Relaxed structures from a DFT study of these cases:
- an α-In2Se3-type monolayer of Al2Se3 in its polar form; the polar form is taken with its fourfold metal below and sixfold above
- an α-In2Se3-type monolayer of Al2Se3 at the transition state of uniform reversal with its dipole like the polar form's; the polar form is taken with its fourfold metal below and sixfold above
- an α-In2Se3-type monolayer of Al2Se3 at the transition state of uniform reversal with its dipole opposite to the polar form's; the polar form is taken with its fourfold metal below and sixfold above

They can include metastable forms, forms that only their symmetry keeps from distorting, and reference structures, such as a clean host or a free molecule. Many lattices were held, and may come from another functional.

A free-standing sheet (2 Al and 3 Se atoms), relaxed in r2SCAN+rVV10:
5
Lattice="3.247 -1.8746 0 3.247 1.8746 0 0 0 21" pbc="T T F"
Se 5.195 0 7.556
Al 0.866 0 8.733
Se 3.031 0 10.5
Al 5.195 0 12.267
Se 0.866 0 13.444

A free-standing sheet (2 Al and 3 Se atoms), relaxed in r2SCAN+rVV10:
5
Lattice="3.247 -1.8746 0 3.247 1.8746 0 0 0 21" pbc="T T F"
Se 5.279 -0.033 7.509
Al 0.96 -0.09 8.686
Se 2.657 0.216 10.5
Al 5.32 -0.037 12.314
Se 0.936 -0.056 13.491

A free-standing sheet (2 Al and 3 Se atoms), relaxed in r2SCAN+rVV10 while held at one point of the path of reversal:
5
Lattice="3.247 -1.8746 0 3.247 1.8746 0 0 0 21" pbc="T T F"
Se 5.281 -0.042 7.511
Al 0.967 -0.108 8.696
Se 2.706 0.284 10.499
Al 5.283 -0.061 12.326
Se 0.916 -0.073 13.493

A free-standing sheet (2 Al and 3 Se atoms), relaxed in PBEsol with the lattice free:
5
Lattice="3.2381 -1.8695 0 3.2381 1.8695 0 0 0 21" pbc="T T F"
Se 0 0 7.396
Al 2.159 0 8.536
Se 2.159 0 10.851
Al 4.317 0 12.414
Se 0 0 13.638

A free-standing sheet (2 Al and 3 Se atoms), relaxed in PBEsol:
5
Lattice="3.2381 -1.8695 0 3.2381 1.8695 0 0 0 21" pbc="T T F"
Se 0 0 7.385
Al 2.159 0 8.525
Se 2.159 0 10.84
Al 4.318 0 12.403
Se 0 0 13.627

A free-standing sheet (2 Al and 3 Se atoms), relaxed in PBEsol:
5
Lattice="3.2381 -1.8695 0 3.2381 1.8695 0 0 0 21" pbc="T T F"
Se 5.181 0 7.552
Al 0.863 0 8.749
Se 3.022 0 10.5
Al 5.181 0 12.251
Se 0.863 0 13.448

A free-standing sheet (2 Al and 3 Se atoms), relaxed in PBEsol:
5
Lattice="3.2381 -1.8695 0 3.2381 1.8695 0 0 0 21" pbc="T T F"
Se 5.243 -0.048 7.518
Al 0.933 -0.095 8.714
Se 2.701 0.185 10.5
Al 5.298 -0.013 12.286
Se 0.936 -0.03 13.482

A free-standing sheet (2 Al and 3 Se atoms), relaxed in PBEsol while held at one point of the path of reversal:
5
Lattice="3.2381 -1.8695 0 3.2381 1.8695 0 0 0 21" pbc="T T F"
Se 5.24 -0.062 7.52
Al 0.938 -0.117 8.723
Se 2.755 0.255 10.502
Al 5.261 -0.033 12.295
Se 0.917 -0.043 13.484

A free-standing sheet (2 Al and 3 Se atoms), relaxed in LDA with the lattice free:
5
Lattice="3.2152 -1.8563 0 3.2152 1.8563 0 0 0 21" pbc="T T F"
Se 0 0 7.416
Al 2.143 0 8.547
Se 2.143 0 10.849
Al 4.287 0 12.403
Se 0 0 13.62

A free-standing sheet (2 Al and 3 Se atoms), relaxed in LDA:
5
Lattice="3.2152 -1.8563 0 3.2152 1.8563 0 0 0 21" pbc="T T F"
Se 0 0 7.404
Al 2.144 0 8.535
Se 2.143 0 10.837
Al 4.287 0 12.391
Se 0 0 13.608

A free-standing sheet (2 Al and 3 Se atoms), relaxed in LDA:
5
Lattice="3.2152 -1.8563 0 3.2152 1.8563 0 0 0 21" pbc="T T F"
Se 5.144 0 7.57
Al 0.857 0 8.759
Se 3.001 0 10.5
Al 5.144 0 12.241
Se 0.857 0 13.43

A free-standing sheet (2 Al and 3 Se atoms), relaxed in LDA:
5
Lattice="3.2152 -1.8563 0 3.2152 1.8563 0 0 0 21" pbc="T T F"
Se 5.204 -0.05 7.537
Al 0.925 -0.095 8.725
Se 2.684 0.183 10.5
Al 5.261 -0.011 12.275
Se 0.931 -0.027 13.463

A free-standing sheet (2 Al and 3 Se atoms), relaxed in LDA while held at one point of the path of reversal:
5
Lattice="3.2152 -1.8563 0 3.2152 1.8563 0 0 0 21" pbc="T T F"
Se 5.201 -0.064 7.539
Al 0.93 -0.117 8.734
Se 2.739 0.253 10.502
Al 5.223 -0.031 12.284
Se 0.911 -0.041 13.465
